Computed values

We ran PBEsol ΔSCF on r2SCAN+rVV10 geometries on an Al atom (in AlBr2; bonded to 2 Br, and to 3 O of the surface) of the adsorbed product of the step O-H* + AlBr3 → O-AlBr2* + HBr on (0001)-oriented α-Al₂O₃ with its surface hydroxylated to 15.3 bridging OH per nm² (coverage 0.73 per nm²) (remark: its lab check passed, but had no case like this; its calibration, in a metal, may not carry over; the product may have lower forms) and found that its core-level Al 2p3/2 binding energy (from the vacuum level of the adsorbate-free surface, calibrated to one measured line) is 78.40 eV.